DFT results

Lu2ScGa3O9 [P63cm, #185]
functional: DFT-HSE06
calculated least direct gap: 4.73 eV
calculated band gap with spin-orbit coupling: 4.68 eV

Ba3La(BO3)3 [R-3, #148], temperature: 300
functional: Boltzmann equation in r2SCAN
mean lattice thermal conductivity at 300 K by the Boltzmann equation in r2SCAN: 0.80 W/(m K)
lattice thermal conductivity in its worst direction at 300 K by the Boltzmann equation in r2SCAN: 0.74 W/(m K)
ratio of the best direction's lattice thermal conductivity to the worst's at 300 K by the Boltzmann equation in r2SCAN: 1.27
mean width of the phonons, as a share of their frequency, at 300 K by the Boltzmann equation in r2SCAN: 6.85 %
share of the lattice thermal conductivity that is tunnelling between modes at 300 K by the Boltzmann equation in r2SCAN: 46.06 %

Ga3Mo4Se10S [P3, #143]
functional: MPB, on r2SCAN+rVV10 with the gap of HSE06
least pitch of two waveguides at 1550 nm: 996 nm

Cu4Te5Se [Pmmn], (021) surface
functional: DFT-r2SCAN
work function: 4.8 eV

Ag2MgTe2 [Fdd2, #43]
functional: r2SCAN+rVV10
calculated least direct gap: 1.17 eV

GeNb3O3Br8F [P1]
functional: r2SCAN, static, by perturbation theory
powder's static d: 209.48 pm/V
largest static d for like polarisations: 495.58 pm/V

(101)-oriented HfPo2O6 surface [Immm, #71]
functional: DFT-r2SCAN
ionization potential: 6.4 eV

MnRhTe [F-43m, #216]
functional: DFT-r2SCAN
formation energy: -0.5 eV/atom